With PET-MAD, by classical dynamics, we obtain for Na4ScO2F3 (R-3m) (element: Na, temperature: 800, vacancies: 2) (remark: an upper limit) a log10 Na self-diffusivity (or upper limit) in MD simulations with a universal machine-learned force field at T = 800 K and 2% Na-site vacancy concentration of -7.65 cm²/s and a log₁₀ Na-ion conductivity (or upper bound) at 800 K with 2% Na vacancies from MD with a universal interatomic potential of -2.57 S/cm. Calculations on Na3AlF6 (P2_1/c) (element: Na, temperature: 800, vacancies: 2) with PET-MAD, by classical dynamics yield a log10 Na self-diffusivity (or upper limit) in MD simulations with a universal machine-learned force field at T = 800 K and 2% Na-site vacancy concentration of -6.34 cm²/s, a log₁₀ Na-ion conductivity (or upper bound) at 800 K with 2% Na vacancies from MD with a universal interatomic potential of -1.33 S/cm and an activation energy for Na diffusion with 2% Na vacancies from MD with a universal potential of 0.32 eV. Calculations on rock-salt NaF (Fm-3m) (element: Na, temperature: 800, vacancies: 2) with PET-MAD, by classical dynamics (remark: an upper limit) yield a log10 Na self-diffusivity (or upper limit) in MD simulations with a universal machine-learned force field at T = 800 K and 2% Na-site vacancy concentration of -7.53 cm²/s and a log₁₀ Na-ion conductivity (or upper bound) at 800 K with 2% Na vacancies from MD with a universal interatomic potential of -2.38 S/cm.